First-principles data

Calculations on AlN (P6_3mc, #186) (wurtzite structure, in biaxial tension in (0001), equal strains in the plane, free along its normal) with PBEsol (remark: past the peak, where the crystal may have given way) yield an average in-plane true stress at 7.2% biaxial strain of 20.4 GPa.

With r²SCAN, we obtain for WSi2 (I4/mmm, #139) (C11b structure, in biaxial tension in (001), equal strains in the plane, free along its normal) an average in-plane true stress at 12% biaxial strain of 36.6 GPa.

Calculations on C (Fd-3m, #227) (in biaxial tension in (111), equal strains in the plane, free along its normal) with RPBE yield an average in-plane true stress at 0.8% biaxial strain of 9.23 GPa, an average in-plane true stress at 2% biaxial strain of 21.8 GPa, an average in-plane true stress at 4% biaxial strain of 39.6 GPa, an average in-plane true stress at 6% biaxial strain of 53.9 GPa, an average in-plane true stress at 8% biaxial strain of 65.3 GPa and an average in-plane true stress at 10% biaxial strain of 74.0 GPa.

Calculations on AlRu (Pm-3m, #221) (in biaxial tension in (110), equal strains in the plane, free along its normal) with PBEsol (remark: past the first instability in r2SCAN) yield an average in-plane true stress at 8% biaxial strain of 21.8 GPa, an average in-plane true stress at 10% biaxial strain of 23.5 GPa, an average in-plane true stress at 11.2% biaxial strain of 23.8 GPa, an average in-plane true stress at 12% biaxial strain of 23.7 GPa, an average in-plane true stress at 13% biaxial strain of 23.1 GPa and an average in-plane true stress at 14% biaxial strain of 21.4 GPa.

With PBEsol, we obtain for HfO2 (P2_1/c, #14) (baddeleyite structure, axes a < b < c, β = 100°, in biaxial tension in (001), equal strains in the plane, free along its normal) an average in-plane true stress at 0.8% biaxial strain of 3.37 GPa, an average in-plane true stress at 2% biaxial strain of 8.19 GPa, an average in-plane true stress at 4% biaxial strain of 15.3 GPa, an average in-plane true stress at 5% biaxial strain of 18.0 GPa and an average in-plane true stress at 6% biaxial strain of 19.7 GPa.

Calculations on NbLiO3 (R3c, #161) (LiNbO3-type structure, in biaxial tension in (0001), equal strains in the plane, free along its normal) with RPBE yield an average in-plane true stress at 0.8% biaxial strain of 1.44 GPa, an average in-plane true stress at 2% biaxial strain of 3.38 GPa and an average in-plane true stress at 4% biaxial strain of 5.77 GPa.

Calculations on Si3N4 (P6_3/m, #176) (β-Si3N4-type structure, in biaxial tension in (10-10), equal strains in the plane, free along its normal) with RPBE yield an average in-plane true stress at 12% biaxial strain of 36.9 GPa and an average in-plane true stress at 13% biaxial strain of 38.1 GPa.

Calculations on Ge (Fd-3m, #227) (in biaxial tension in (100), equal strains in the plane, free along its normal) with r²SCAN yield an average in-plane true stress at 20% biaxial strain of 10.0 GPa.